- InAl5PAs5 (Pmm2): DD-r2SCANH calculated smallest direct gap 2.224 eV
- Ta9Sn2Pb (C2/m), -3.6% biaxial strain in the (100) plane: HSE calculated band gap 0.00 eV